Simulation summary

An interstitial manganese atom in diarsenic triselenide (C2/m, #12) (in the growth that favours it most, with chemical potentials relative to the elements of -1.78 eV for Mn) was studied in r²SCAN+rVV10 with HSE06 band edges (remark: a lower state may be missing; the defect may not keep this charge in a larger cell; not checked against measurements), where its formation energy E_f of the defect with charge -3 for a Fermi level at the top of the valence band equals 5.42 eV.

Vacancy-mediated zinc diffusion in niobium trialuminide (I4/mmm, #139) (on Al's site, paired with a vacancy of Al) was studied in optB86b-vdW on r²SCAN geometries (remark: not checked against measurements), where its solute–vacancy binding enthalpy at 0 K (positive when the pair is bound) equals -0.07 eV.

the reaction Sc(MeCp)3* → Sc(cyclo[C(CH2)CHCHCHCH])(MeCp)2* + H* on Sc/Si-terminated ScSi(010) (axes c < a < b) was studied in rev-vdW-DF2, where its length of the breaking C-H bond in the transition state equals 1.64 angstrom, its rigid-slab imaginary frequency at the first-order saddle point, given as a positive number equals 1077 cm⁻¹, its net Bader charge of the adsorbate at the transition state equals -1.28 e and its ZPE correction to Ea,fwd equals -0.18 eV.

Within HSE06 hybrid DFT, O interstitial near the interface of SiO₂ on both c-plane faces of 4H-SiC (model no. 3) (5.6 Å into the 4H-SiC from interface 1, the Si face, (0001), of 4H-SiC against SiO2, bonded to 1 C + 2 Si at charge +2, bonded to 4 Si at charge -2) (remark: one site in one model; its depth differs with its charge) is found to have a total spin magnetization in charge state +1 of 1 μB, a d_min of the O atom (bond to C, q = +1) of 1.382 angstrom, a partial charge of the oxygen atom from intrinsic atomic orbitals, charge state +1 of -0.56 e and a largest Hirshfeld-projected spin on any one atom, an C atom, charge state +1 of 0.53 μB.

Within binary-encounter-Bethe (BEB) theory on G0W0 levels//ωB97X-D3(BJ), gaseous SiF(SH) (name: fluoro(sulfanyl)silicon) (remark: this method missed its lab check) is found to have a maximum total electron-impact ionization cross section of 8.31 Å².

A surface Ta atom (bonded to 5 N, and to Cl of the adsorbate; 0.7 Å below the adsorbate-free surface's top heavy atom; one of 2 alike) beside intact adsorbed MoOCl4 on adsorbate-free cubic-phase TaN(100) with structural distortion (coverage 0.65 per nm²) was studied in r²SCAN on r²SCAN+rVV10 geometries (remark: the thin slab distorts; the surface is metastable, as it has a lower form; partly dissociated, with a bond stretched by over 18%; at best metastable, as a reacted form is lower), where its Ta Bader charge (ground state) equals 1.99 e and its final-state partial charge on Ta from Bader analysis, including the charge of the core hole equals 1.49 e.

the reaction IrCp(CO)2* → IrCp(CO)* + CO* on Ir(111) precovered with 5.0 O per nm² (1.61 nm² cell) was studied in RPBE//rev-vdW-DF2 (remark: it binds differently on the clean surface), where its transition-state destabilisation relative to the clean surface, both energies referenced to the gas (positive = less stable) equals 1.54 eV.

The ligand transfer F* + AlH(CH3)2 → H* + AlF(CH3)2, which hands H to a top Al atom (originally bonded to 5 F) on amorphous-state AlF₃ (1.39 nm² cell) was studied in r²SCAN+rVV10 (remark: one site of one small amorphous model), where its zero-point correction to the activation barrier from the adsorbed state equals -0.05 eV, its zero-point vibrational energy correction to the TS energy, with separated reactants as the zero of energy equals 0.07 eV, its ZPVE correction to the adsorption energy before reaction equals 0.11 eV and its change in zero-point energy from the separated reactants to the separated products equals 0.02 eV.

Within rev-vdW-DF2//r²SCAN+rVV10, the reaction GeCl3* + H* → GeCl2* + HCl(g) (elimination from an adsorbed fragment; the group's Cl leaves with the other site's H) at neighbouring atoms of two dimers in one row (Ge-GeCl3 and Ge-H) on 2×1-reconstructed Si(001) with all other surface sites terminated by H (2.36 nm² cell) (remark: not checked against measurements; its electronic state is in doubt; the path's product lies well above the lowest) is found to have a back-reaction barrier from the surface-bound products of -0.04 eV.

Magnesium at the silicon position paired with a silicon antisite on the nitrogen site in β-trisilicon tetranitride (on the N site with 3 Si neighbours at a mean 1.73 Å, net spin 1 μB at charge +2 and 0 μB at charge +1, in a metastable form at charge +2) was studied in HSE06 hybrid DFT, where its mass-weighted lattice relaxation ΔQ between the +2 and +1 charge states equals 1.76 amu^½ Å and its maximum ionic displacement between the +2 and +1 charge states equals 0.23 angstrom.

a single Mg adatom at a B step (with a triangular microfacet) of Rh(111) was studied in transition-state theory on RPBE with PBEsol's prefactor (remark: the same calculation in r2SCAN+rVV10 missed its lab check on barriers), where its step-down hop rate per path at 25 °C equals 2100 s⁻¹, its step-down hop rate per path at 100 °C equals 150000 s⁻¹, its step-down hop rate per path at 250 °C equals 1.8e+07 s⁻¹ and its step-down hop rate per path at 400 °C equals 2.6e+08 s⁻¹.

Zirconium at the silicon position paired with a vacant silicon site in alpha-quartz silicon(IV) oxide (P3₂21, #154) (net spin 1 μB at charge +1 and 0 μB at charge 0) was studied in HISS (remark: such values missed their lab check), where its vertical emission energy for radiative electron capture at charge state +1 equals 5.20 eV and its Franck-Condon photoionization energy for hole release from charge +1 equals 3.77 eV.

The reaction La-O + H2 → La-H + H-O of one molecule with one La-O bond in La₂O₃ with an amorphous structure (at one 2.41 Å bond picked as typical, with the attacked La bonded to 7 O, and the leaving O to 3 La at angles of 104° and 122° to the bond) was studied in r²SCAN on r²SCAN+rVV10 geometries (remark: barely checked against measurements; a learned potential made the glass; other bonds change too; probably about 0.2 eV too low, to judge by coupled cluster on molecules; the search is unsure in glasses with a metal; the attacked bond doesn't fully break; the product is barely a minimum), where its barrier height from the molecule's lowest-energy configuration adjacent to the bond equals 0.45 eV.

Within LAK on r²SCAN geometries, an O atom (bonded to 3 Ga at 1.85 to 1.99 Å) in glassy Ga₂O₃ (defect-free, quenched sample 7) (remark: such values missed their lab check; a learned potential made the glass) is found to have a ¹⁷O QCC (C_Q) of 4.72 MHz.

P21/c-phase Hf₀.₅Zr₀.₅O₂ with 3.12% of the cation sites taken by Sc and 1.56% of the anion sites taken by H (stress-free, one quasi-random Zr16Hf15ScO63H cell) was studied in DFT (PBEsol), where its tr(ε^S)/3 (static, relative) equals 19.2, its smallest principal value of εr^S (static) equals 15.8, its second-largest principal static permittivity at constant strain equals 19.9 and its largest principal low-frequency dielectric constant, clamped (fixed strain) equals 21.7.

Within TASK on r²SCAN geometries, Zn-doped GaP (F-43m, 6.25% of Ga sites substituted, 1.5×10²¹ cm⁻³) (periodic array of neutral dopants, at the undoped r2SCAN lattice, no spin-orbit coupling) (remark: the same calculation in HSE06 missed its lab check) is found to have a calculated host band gap change from the same number of free holes alone (jellium countercharge, no dopant atoms) of 0.047 eV, an optical effective mass for the same hole doping modelled by a uniform neutralising background instead of dopants of 0.465 m_e and an unscreened Drude plasma frequency of the pure host with equivalent jellium-compensated hole doping of 2.14 eV.

Within r2SCAN meta-GGA, C on O's site in monoclinic ZrO2 (P21/c) (on the O site with 3 Zr neighbours at a mean 2.09 Å, net spin 2 μB at charge +2 and 1 μB at charge +1, in a metastable form at charge +1) (remark: one charge is never the lowest (negative U); the spin is unsure; such barriers missed their lab check, and real ones can be far lower) is found to have a Marcus barrier for conduction-band electron capture by the +2 charge state of 0.21 eV.

Within HSE06 on r²SCAN geometries, AlN (P63mc) with Sn on 2.78% of the Al sites (1.3×10²¹ cm⁻³) (periodic array of neutral dopants, at the undoped r2SCAN lattice, no spin-orbit coupling) (remark: not checked against measurements) is found to have a calculated Eg (undoped host) of 5.582 eV and a calculated gap between occupied and unoccupied bands of the doped supercell at the sampled k-points of 0.962 eV.

The rearranged defect that replaces one Al with Cl in AuAl (P21/m) (cell with β = 92°) was studied in PBEsol + defect scattering theory (remark: not checked against measurements; less reliable, as a host atom has left its site; another form has nearly the same energy), where its direction-averaged residual resistivity per atomic percent in the dilute limit equals 29.9 μΩ cm per at.%.

A Ga atom (bonded to 3 N at 1.95 to 1.97 Å and 1 O at 1.96 Å; 5.3 Å from the defect's centre; 0.8 Å into the GaN from the interface at the Ga face (0001) of GaN) at a Ga vacancy (charge 0; spin moment 3 μB; 6.1 Å into the GaN from the interface at the Ga face (0001) of GaN) in a stack of Al2O3 on GaN(0001) was studied in HSE06 ΔSCF (remark: atoms' shifts narrowly missed their lab check; one small model of the interface; the glass has partly ordered; the mean of any spin-split line), where its ΔEB(Ga 2p) with respect to the mean EB inside the GaN without the defect equals 0.41 eV.

Within r²SCAN+rVV10, the etch step *InF3 + HF(g) → *InF3-F + H (on 1 O) (HF splitting its H-F bond) on bixbyite-structure In₂O₃(111) after fluorination, 10.1 F·nm⁻² (at a site with one In that starts bonded to O at 2.09, O at 2.17, O at 2.29, F at 2.11, F at 2.16 and F at 2.24 Å, 1.78 nm² cell) (remark: not checked against measurements; a surface atom is also pulled from its site; the surface has many forms, and lower ones may exist) is found to have an energy of reaction (infinitely separated reactants to product) of -0.32 eV.

Si on Ga's site next to a vacancy of Ga in zinc-blende GaP (F-43m) (in its lowest form at each charge) was studied in r2SCAN meta-GGA (remark: not checked against measurements), where its algebraically smallest eigenvalue of Pij, the elastic dipole tensor, in the -1 charge state with EF at the valence-band edge (positive if the crystal expands) equals -13.1 eV, its middle principal elastic dipole moment at charge -1, Fermi level at VBM (sign convention: positive expands the crystal) equals -6.8 eV and its largest principal elastic dipole component, q = -1, Fermi level referenced to and set at the VBM (positive sign for lattice dilation) equals -5.4 eV.

Manganese at the gallium position paired with an interstitial beryllium atom in hexagonal gallium mononitride (charge +2, Cs symmetry, local vibrational mode: the highest of 7) was studied in r2SCAN meta-GGA, where its ν_harm equals 873 cm⁻¹ and its mode wavenumber in the harmonic approximation (one N 1.64 Å from the defect's Be labelled as ¹⁵N rather than ¹⁴N) equals 868 cm⁻¹.

gaseous NbF5(NMe3)⁻ (doublet, anion of: pentafluoro(trimethylamine)niobium) was studied in ωB97X-D3(BJ), where its charge on the Nb atom from Hirshfeld population analysis (HPA) equals 0.73 e, its lowest F Hirshfeld atomic charge equals -0.39 e, its max. Hirshfeld charge on one F atom equals -0.31 e, its net Hirshfeld charge on the coordinated trimethylamine equals 0.03 e, its unpaired spin population on niobium from Hirshfeld analysis equals 0.81 and its lowest Hirshfeld spin population on a single F atom equals 0.00.